DFT results

Within r2SCAN, HoNiGa2 intermetallic [Cmcm, No. 63] is found to have a plasma frequency ωp of 4.03 eV, an RMS Fermi velocity of 5.33 ×10⁵ m/s, a ρ0λ product of 17.1 ×10⁻¹⁶ Ω m², an ωp,min of 3.24 eV, a maximum plasma frequency of 4.86 eV and a product of bulk resistivity and mean free path (ρ0λ) along the optimal axis of 11.8 ×10⁻¹⁶ Ω m².
Zr2Fe [I4/mcm] was studied in r2SCAN, where its plasma frequency ωp equals 3.43 eV, its RMS Fermi velocity equals 2.61 ×10⁵ m/s, its ρ0λ product equals 11.8 ×10⁻¹⁶ Ω m², its ωp,min equals 3.21 eV, its maximum plasma frequency equals 3.53 eV and its product of bulk resistivity and mean free path (ρ0λ) along the optimal axis equals 11.3 ×10⁻¹⁶ Ω m².
Within r2SCAN, the molybdenum arsenide Mo2As3 [C2/m, No. 12] is found to have a plasma frequency ωp of 2.06 eV, an RMS Fermi velocity of 2.78 ×10⁵ m/s, a ρ0λ product of 35.6 ×10⁻¹⁶ Ω m², an ωp,min of 1.53 eV, a maximum plasma frequency of 2.44 eV and a product of bulk resistivity and mean free path (ρ0λ) along the optimal axis of 27.8 ×10⁻¹⁶ Ω m².
SrAu10Ga2 [Fmmm] was studied in r2SCAN, where its plasma frequency ωp equals 4.78 eV, its RMS Fermi velocity equals 7.96 ×10⁵ m/s, its ρ0λ product equals 18.3 ×10⁻¹⁶ Ω m², its ωp,min equals 3.99 eV, its maximum plasma frequency equals 5.30 eV and its product of bulk resistivity and mean free path (ρ0λ) along the optimal axis equals 14.8 ×10⁻¹⁶ Ω m².